Computed values

HSE06 predicts that ZnLaSn (space group I4/mmm) (on the lattice of MgLaSn) (remark: doubtful: the average over energy may be far from the value at the Fermi level itself, and can even change the other way) has a density of states within about 0.2 eV of the Fermi energy of 0.325 states/eV per atom.

LDA predicts that PoTeSe4 (space group P2/m, #10) (shear strain of +5.4% between the [100] and [010] directions) has a strain energy of 6.668 meV atom⁻¹ and a shear stress of 1.462 GPa.

PBEsol gives ordered Sr0.75Ca0.25S (space group Pm-3m, #221) a bulk elastic modulus of 55 GPa.

r²SCAN predicts that In3Rh2 (space group P-3m1, #164) has an atomic volume of 19.2 Å^3/atom.

HSE12s gives InSc2Zn (space group Pmmm, #47) a bulk elastic modulus of 75 GPa.

r²SCAN gives SnSi3Ge4 (space group P3m1) (at 1 GPa) an atomic volume of 22.8 Å^3/atom.

PBEsol gives In2Cu (space group Fm-3m, #225) an atomic volume of 20.5 Å^3/atom.

B3PW91 predicts that BaNaSb (space group P4/nmm, #129) (lattice fixed to that of NaBaAs) has a calculated band gap of 1.11 eV.

LDA predicts that CH2N4 (space group P1, #1) has a calculated band gap of 4.76 eV.

r²SCAN gives Ga2AlZn6V3 (space group C2/m, #12) a density of states within about 0.4 eV of the Fermi energy of 0.328 states/eV per atom, a Γ-point frequency of the computational cell's topmost phonon branch of 355.4 cm⁻¹ and an enthalpy of mixing ΔH_mix from the P4/mmm end members VZn2Ga and VZn2Al of 0.820 meV atom⁻¹.

PBEsol predicts that Ba2ErBiO6 (space group Fm-3m) has a ΔEf of -2.44 eV per atom.

HSE06 gives Ga2CuPd2Y (space group P-3m1, #164) a density of states within about 0.2 eV of the Fermi energy of 0.355 states/eV per atom.

PBEsol+DMFT gives Z-phase CrNbN (uniaxial strain ∥ [001]: +1%) a calculated band gap of 0.00 eV.

PBEsol predicts that NiScLiSi (space group F-43m, #216) (under biaxial strain of -1.2% in the (001) plane) has a calculated minimum direct band gap of 1.109 eV.

r²SCAN predicts that TaNbPt4Al6 (space group I4/mmm) has a ΔEf of -0.78 eV per atom.

PBEsol predicts that WNbSiC3 (space group P3m1, #156) (under biaxial strain of -1.6% in the (10-10) plane) (remark: without LO-TO splitting) has a highest optical phonon frequency at Γ of 772 cm⁻¹.